Calculated properties

Si substituting for Al at the Σ5 (310)[001] symmetric tilt grain boundary in L12 Al3Sc, 0.95 solute atoms per nm² / r2SCAN / smallest distance between an silicon atom and any aluminum atom 2.48 Å / smallest distance between an silicon atom and any scandium atom 2.81 Å / additional expansion perpendicular to the boundary plane vs. the clean boundary -0.03 Å
Si at the Σ5 (310)[001] symmetric tilt grain boundary in fcc Al, substituting for Al, 3.96 solute atoms per nm² / r2SCAN / smallest distance between an silicon atom and any aluminum atom 2.50 Å / additional expansion perpendicular to the boundary plane vs. the clean boundary -0.13 Å